Computed values

wurtzite AlN (P63mc), Zn on Al's site, charge 0, spin 1/2, about C3v symmetry, nucleus: N with 3 Al at 1.85 to 1.89 Å and 1 Zn at 1.97 Å, 3.3 Å from the atom with the most spin, mean of 3 alike by HSE06 hybrid DFT -> p-orbital spin population in the atom's PAW sphere 0.038 electrons